Computed values

r²SCAN+U run on nickel gallium fluoride (NiGaF5) [C222_1] finished: mean atomic volume = 11.0 Å^3/atom
r²SCAN+U run on Al2RuVO6 [R32] finished: mean atomic volume = 9.3 Å^3/atom
r²SCAN+rVV10 run on RhSbO3(TeO3) [P1] finished: mean atomic volume = 13.5 Å^3/atom
r²SCAN+rVV10 run on AgAu(OH)2 [P-1] finished: mean atomic volume = 11.5 Å^3/atom
DFT-r2SCAN run on tantalum molybdenum nitride (Ta2MoN5) [Cmcm] finished: mean atomic volume = 12.6 Å^3/atom
DFT-r2SCAN run on MnAl3Ge [Imm2] finished: mean atomic volume = 16.4 Å^3/atom
DFT-r2SCAN run on titanium niobium selenide (Ti3NbSe2) [P4mm] finished: mean atomic volume = 19.1 Å^3/atom
DFT-r2SCAN run on magnesium tantalum nitride (MgTa2N4) [Fd-3m] finished: mean atomic volume = 12.1 Å^3/atom
r²SCAN+rVV10 run on Zn2AlO2(AsO4) [Cmcm] finished: mean atomic volume = 10.4 Å^3/atom
r²SCAN+U+rVV10 run on tin vanadium oxide (Sn2VO3) [P-1] finished: mean atomic volume = 16.1 Å^3/atom
DFT-r2SCAN run on scandium gallium arsenide (ScGa5As) [I-4m2] finished: mean atomic volume = 19.2 Å^3/atom
DFT-r2SCAN run on Sc3Ag [Imma] finished: mean atomic volume = 22.2 Å^3/atom